tetragonal lanthanum nickel rhodium silicide (LaNiRhSi2) (space group #129) was studied in r2SCAN meta-GGA, where its shear modulus equals 83.7 GPa, its Young's modulus equals 209 GPa, its Poisson ratio equals 0.25, its density equals 7.10 g/cm³, its hydrostatic bulk modulus equals 138 GPa and its universal anisotropy index equals 0.22.
kyanite-type Al2GeO5 (space group #2) was studied in r2SCAN meta-GGA, where its electron density of states mass equals 0.43 m_e, its effective density of conduction states at 300 K equals 7e+18 per cm³, its distance to the next conduction band equals 1.76 eV, its hole mass equals 2.9 m_e, its hole density of states mass equals 4.9 m_e and its effective density of valence states at 300 K equals 2.7e+20 per cm³.
Within r2SCAN meta-GGA, Rb3CeAc3O8 (space group R-3m) is found to have an electrons per atom (filled shells, Ac 6d) of 1.1, a band centre from the valence band top (filled shells, Ac 6d) of -1.49 eV, an electrons per atom (filled shells, Ac 5f) of 0.5, a band centre from the valence band top (filled shells, Ac 5f) of -0.97 eV, an electrons per atom (filled shells, O 2p) of 4.9 and a band centre from the valence band top (filled shells, O 2p) of -1.05 eV.
Eu2RhSbO7 (space group Imma) was studied in r2SCAN meta-GGA, where its states at the Fermi level equals 0.60 per eV per atom.